| formula | system | method | remark | result |
|---|---|---|---|---|
| otherwise uncovered (101̄0) surface of GaN | reaction NH3(g) + CH3* → NH2* + CH4(g) (exchange with a surface group; the molecule's H atom bonds to the surface group's C atom, and the rest of the molecule stays on the surface) at a surface Sc atom next to N, N-H at a neighbouring site, 1.32 nm² periodic surface cell | RPBE//r2SCAN+rVV10 | not checked against measurements | adsorption energy before reaction (negative if bound) -1.07 eV; overall reaction energy, from separated reactants to separated products -1.81 eV; energy of reaction from isolated reactants to adsorbed products, before any product desorbs -1.74 eV; desorption energy of the gaseous product -0.07 eV |
| α-cristobalite SiO2(101) with 4.9 single silanols per nm² | reaction O-Mn(iPr-amd)* + H2O → O-Mn(OH)* + HiPr-amd (co-reactant's ligand exchange; following O-H* + Mn(iPr-amd)2 → O-Mn(iPr-amd)* + HiPr-amd; the grafted Mn is bonded to one O and one OH of the surface; iPr-amd = N,N'-diisopropylacetamidinato), 1.63 nm² cell | ωB97M-V//r2SCAN+rVV10 | not checked against measurements | adsorption energy before reaction (negative if bound) -0.76 eV; overall reaction energy, from separated reactants to separated products 0.67 eV; energy of reaction from isolated reactants to isolated products, at the best site identified 0.55 eV; energy of reaction from isolated reactants to adsorbed products, before any product desorbs -1.05 eV; desorption energy of the gaseous product 1.72 eV |